Simulation summary

interstitial hydrogen in amorphous indium gallium zinc oxide (In:Ga:Zn = 3:1:2), sample average by HSE06 + transition-state theory with r2SCAN prefactors (remark: a learned potential made the glass; the activation energy is too high, to judge by measurements) => log10 of the effective defect diffusivity in cm²/s at 100 °C, Fermi level at the conduction band minimum, including trapping at charge -1 -17.6